First-principles data

With r2SCAN+rVV10, we obtain for NiAs2S4 in C2/m a formation energy of -0.24 eV per atom. With r2SCAN meta-GGA, we obtain for the (10-10) surface of ScMgCBr in P6_3mc a surface energy of 0.82 J/m².